DFT results

Calculations on NaCl-type zirconium monoarsenide (biaxially strained by +1% in the (001) plane) with DFT (PBEsol) yield a N(E) within ~0.2 eV of E_F of 0.507 states/eV per atom, an average v_F of 7.226 10⁵ m/s and an average of the two in-plane principal stresses (tension taken as positive) of 3.180 GPa.
Calculations on 1T-tantalum disulfide (space group P-3m1) (uniaxial strain ε = -1% along [1-100]) with DFT (PBEsol) yield a N(E) within ~0.2 eV of E_F of 0.457 states/eV per atom and an average v_F of 5.689 10⁵ m/s.